Computed values

## amorphous InGaZnO4, O atom (bonded to 2 In, 1 Ga and 1 Zn at 1.94 to 2.31 Å), defect-free, quenched sample 1
r²SCAN results
remark: such values missed their lab check; a learned potential made the glass
quadrupole coupling C_Q of ¹⁷O: 1.66 MHz
field-gradient asymmetry η: 0.51